crystal  space group  method  result
PdSr  Cmcm, No. 63  r²SCAN  mean Bader charge (Sr) 1.30 e; mean Bader charge (Pd) -1.30 e
Sc3NiZn2  P4/mmm  r²SCAN  mean Bader charge (Sc) 1.46 e; mean Bader charge (Ni) -1.68 e; mean Bader charge (Zn) -1.35 e
Zn$_4$MgY$_3$  R-3m, No. 166  r²SCAN  mean Bader charge (Y) 1.48 e; mean Bader charge (Mg) 1.46 e; mean Bader charge (Zn) -1.47 e
RhYP  I4$_1$md, No. 109  r²SCAN  mean Bader charge (Y) 1.82 e; mean Bader charge (Rh) -0.90 e; mean Bader charge (P) -0.92 e
FeNb$_4$Si  I422, No. 97  r²SCAN  mean Bader charge (Nb) 0.59 e; mean Bader charge (Fe) -0.95 e; mean Bader charge (Si) -1.41 e
Al$_2$Pd$_2$Ba  I4/mmm, No. 139  r²SCAN  mean Bader charge (Ba) 1.24 e; mean Bader charge (Pd) -2.18 e; mean Bader charge (Al) 1.56 e
Sc$_2$La  C2/m, No. 12  r²SCAN  mean Bader charge (La) -0.01 e; mean Bader charge (Sc) 0.09 e
CoMn$_3$Sc$_2$  C2/m, No. 12  r²SCAN  mean Bader charge (Sc) 1.43 e; mean Bader charge (Mn) -0.53 e; mean Bader charge (Co) -1.26 e
GaZnAuSc  F-43m, No. 216  r²SCAN  mean Bader charge (Sc) 1.53 e; mean Bader charge (Au) -1.31 e; mean Bader charge (Zn) 0.22 e; mean Bader charge (Ga) -0.44 e
C$_{14}$H$_{15}$NO  P-1, No. 2  r2SCAN+rVV10  mean Bader charge (C) 0.06 e; mean Bader charge (H) 0.11 e; mean Bader charge (O) -1.24 e; mean Bader charge (N) -1.19 e
TiHfCAs  P-6m2, No. 187  r²SCAN  mean Bader charge (Hf) 1.83 e; mean Bader charge (Ti) 1.62 e; mean Bader charge (C) -2.11 e; mean Bader charge (As) -1.34 e
Pt$_2$HfY  P2$_1$/m, No. 11  r²SCAN  mean Bader charge (Y) 1.78 e; mean Bader charge (Hf) 1.77 e; mean Bader charge (Pt) -1.77 e